Simulation summary

crystal, space group, method, remark, result
Ba2Cu5F14, C2/c, r2SCAN, has imaginary modes, wavenumber of the most imaginary phonon mode -27 1/cm; upper limit of the phonon spectrum 577 1/cm; highest LO phonon frequency at Γ 577 1/cm
BaCoNbO5, C2/c, r2SCAN+U, has imaginary modes, wavenumber of the most imaginary phonon mode -157 1/cm; upper limit of the phonon spectrum 860 1/cm